Calculated properties

CuAgCd4Ga2Se8 (space group Pm); DFT-HSE06; Ag–neighbour distance averaged over the 4 closest atoms 2.659 angstrom; Cu–neighbour distance averaged over the 4 closest atoms 2.495 angstrom
Ag2GeS3 (space group Cc); DFT-r2SCAN; Ag–neighbour distance averaged over the 4 closest atoms 2.554 angstrom